| formula | space group | case | theory | remark | result | experiment |
|---|---|---|---|---|---|---|
| Au | - | uniaxial strain ε = -0.75% along [111] | WC | - | bulk resistivity × MFP, basal plane 8.402 10⁻¹⁶ Ω m²; c-axis resistivity–mean free path product 8.466 10⁻¹⁶ Ω m² | - |
| Sn5S2Se2Te | R3m | - | revTPSS | - | calculated band gap 0.27 eV | - |
| Fe2Sb2O7 | #12 | - | HSE06 | not the ground state | maximum local spin moment 3.701 μB | - |
| Y-Hg-Ga-Al compound YHgGa2Al | #22 | - | HSE06 | - | atomic volume 20.1 Å³/atom | - |
| La6AsP3Se2 | #5 | +2.4% (100) biaxial strain, out-of-plane dimension fixed | PBEsol | - | N(E) within ~0.4 eV of EF 0.360 states/eV per atom; strain energy per atom 16.23 meV per atom; average in-plane normal stress (+ tensile, − compressive) 3.790 GPa | - |
| B33 NiTi | Cmcm | -1% biaxial strain in the (001) plane | HSE06 | without LO-TO splitting | highest phonon wavenumber at q = 0 (without LO–TO splitting) 265 cm⁻¹ | - |
| TaHfInC | P-6m2 | - | PET-MAD-S 1.6 (machine-learned potential) | - | atomic volume 16.6 Å³/atom | - |
| Ta-Ga compound Ta3Ga | #123 | - | GAM | doubtful | Fermi-surface average of vF 3.809 10⁵ m/s | - |
| TiIrRuGe | I-4m2 | - | PBEsol+DMFT | - | highest long-lived on-site d-electron moment in the paramagnetic (PM) phase 0.070 μB; largest instantaneous d-shell magnetic moment 1.504 μB; mass enhancement m*/m 1.103 | - |
| ordered Ca0.25Sr0.75S | #123 | - | PET-OMAD-S (machine-learned potential) | - | enthalpy of formation -2.20 eV per atom | - |
| K3ScCl6 (potassium scandium chloride) | #148 | uniaxial strain ε = +2.4% along [0001] | MACE-MPA-0 (machine-learned potential) | - | strain energy per atom 0.959 meV per atom; axial stress under uniaxial loading (tensile positive) 0.403 GPa | - |
| ordered Cd0.25Hg0.25Zn0.5Se | #111 | sheared by +1.5% between the [110] and [001] axes | DD-r2SCANH | - | calculated minimum direct band gap 1.502 eV | - |
| Al4ZnSb4S | #160 | sheared by +2.25% between the [0001] and [1-100] axes | PBEsol | - | lowest optical phonon frequency at Γ (imaginary shown as negative) 36.11 cm⁻¹ | - |
| W-Co-Al compound WCo3Al2 | #123 | (001)-plane biaxial strain: +0.75% | r2SCAN | - | atomic volume 11.8 Å³/atom | - |
| Ca4GeS5 | I4 | at 2 GPa | HSE06+BSE | - | index of refraction at 589 nm (excitons included) 2.744 | - |
| BaSrCu3O5 | Amm2 | - | r2SCAN | without LO-TO splitting | highest phonon wavenumber at q = 0 (without LO–TO splitting) 602 cm⁻¹ | - |
| HgF (mercury fluoride) | #139 | 2 GPa | revM06 | - | calculated band gap 3.43 eV | - |
| GeSiC2 | P-4m2 | at 2 GPa | DD-r2SCANH | - | calculated band gap 2.55 eV | - |
| ordered ScSi1.5Ge0.5 | #166 | - | r2SCAN+SOC | - | calculated band gap 0.00 eV | - |
| Ta-Nb compound Ta3Nb4 | #139 | (110)-plane biaxial strain: +0.75% | PET-OMat-S (machine-learned potential) | - | strain energy per atom 0.351 meV per atom; average in-plane normal stress (+ tensile, − compressive) 0.514 GPa | - |
| Ni2BaSi2O7 | #139 | - | AM05 | not the ground state | total magnetic moment per atom 0.33 Bohr magnetons per atom | - |
| Ir2Si | Fm-3m | - | PBEsol | - | N(E) within ~0.2 eV of EF 0.820 states/eV per atom; Fermi-surface average of vF 6.614 10⁵ m/s; Hill shear modulus 74.40 GPa; VRH-averaged elastic modulus E 204.8 GPa; c11 474.3 GPa; c12 177.4 GPa | - |
| KInSe2 (potassium indium selenide) | #164 | - | r2SCAN | - | enthalpy of formation -1.05 eV per atom | - |
| SiO2 | #82 | - | HISS | - | calculated band gap 8.40 eV | SiO2 (quartz, P3121): band gap = 9.0 eV (approximate) |